DFT results

hexagonal intermetallic HfNi<sub>6</sub>Zn [P-6m2, no. 187] / GGA-PBEsol / magnetization M: 0.04 Bohr magnetons per atom